Formula, Case, Method, Remark, Shift in bulk-based ionization potential from the bare-slab value (averaged over both surfaces) [eV]
"m-HfO2 (101) slab in vacuum (P21/c, 8 cation layers)", "double-sided H2O adsorption, 2 per side per 41 Å² cell", one-shot HSE06 on r²SCAN+rVV10 orbitals and geometries, not checked against measurements; sensitive to the arrangement of H, 0.79